Simulation summary

DFT (r2SCAN) gives Ca4O13Sc6 (I-43m, no. 217) a ΔEf of -3.39 eV per atom.
PET-OMat-S (machine-learned potential) gives La4Ni3Ir (Pm) a ΔEf of -0.36 eV per atom.
r2SCAN+D4 gives CdHg2S3 (Cmc21, no. 36) a ΔEf of -0.46 eV per atom.
BEEF-vdW predicts that Na3HgF6 (R3) has a ΔEf of -2.20 eV per atom.
optPBE-vdW gives BaMgZn2 (Amm2) a ΔEf of -0.17 eV per atom.
LAK predicts that Al2GaN4Sc (R3m, no. 160) (remark: doubtful: it includes the strain energy of another functional's geometry) has a ΔEf of -1.33 eV per atom.
DFT (LDA) gives Hf2Pt2Sr (I4/mmm, no. 139) a ΔEf of -0.85 eV per atom.
MS-B86bl gives Ge7Pb (P3m1, no. 156) (remark: doubtful: it includes the strain energy of another functional's geometry) a ΔEf of 0.12 eV per atom.
SCAN predicts that Mg5STe4 (R3m, no. 160) (remark: doubtful: it includes the strain energy of another functional's geometry) has a ΔEf of -1.08 eV per atom.
DFT (LDA) gives SrCa2As2 (P-3m1) (remark: doubtful: it includes the strain energy of another functional's geometry) a ΔEf of -1.20 eV per atom.
r2SCAN+D3(BJ) gives Ag2HgS4Sn (I-42m, no. 121) a ΔEf of -0.35 eV per atom.
r2SCAN+SOC gives C2TaV2 (R-3m, no. 166) a ΔEf of -0.64 eV per atom.
DFT (PBEsol) gives ScTaB4 (P6/mmm) a ΔEf of -0.95 eV per atom.
MACE-MPA-0 (machine-learned potential) predicts that CuLa2LiO2Te2 (P-4m2, no. 115) has a ΔEf of -2.17 eV per atom.
r2SCAN+D3(BJ)-ATM gives Al2K2Se3Te (C2, no. 5) (remark: doubtful: it includes the strain energy of another functional's geometry) a ΔEf of -1.20 eV per atom.
PET-OMat-S (machine-learned potential) gives BaCaMgTe3 (Cmcm, no. 63) a ΔEf of -1.42 eV per atom.
hybrid DFT (HSE06) predicts that CoFeSi2Sr (I-4m2, no. 119) has a ΔEf of -0.10 eV per atom.
DFT (LDA) predicts that Ag2Rb2SeTe (P-6m2, no. 187) has a ΔEf of -0.65 eV per atom.
MS-PBEl predicts that Al3As4In5Sb4 (R3m, no. 160) (remark: doubtful: it includes the strain energy of another functional's geometry) has a ΔEf of -0.21 eV per atom.
DFT (LDA) predicts that LaSb2O4I (P4/mmm) has a ΔEf of -2.26 eV per atom.
DFT (LDA) predicts that IrPt3 (I4/mmm) (remark: doubtful: it includes the strain energy of another functional's geometry) has a ΔEf of 0.09 eV per atom.
DFT (PBEsol) gives Rb2AlF6 (P-3m1) a ΔEf of -2.84 eV per atom.
OFR2 gives Al6NP4As (P3m1) a ΔEf of -0.60 eV per atom.
DFT (LDA) predicts that YPd4Ag (F-43m) has a ΔEf of -0.57 eV per atom.